DFT results

| Compound | Space group | Method | Remark | Formation enthalpy [eV/atom] |
|---|---|---|---|---|
| Bi2 Sr3 | #148 | DFT-r2SCAN | - | -1.1 |
| C8H24Cl2AuN4O8 | #2 | r2SCAN+rVV10 | - | -0.2 |
| Cr1 Cu9 Sc2 | #123 | PET-OMat-S (machine-learned potential) | - | 0.0 |
| Ir1 La1 Pt1 Si2 | #129 | vdW-DF2 | - | -0.9 |
| Al2 As3 In4 N3 | #38 | rVV10 | - | 0.1 |
| LaPdPtGe2 | C2 | r2SCAN+SOC | doubtful: it includes the strain energy of another functional's geometry | -0.9 |
| Ba1 Ca3 Cu2 Pd6 | #160 | DFT-HSE06 | - | -0.7 |
| Au3BiTe4 | C2/m | DFT-r2SCAN | - | -0.1 |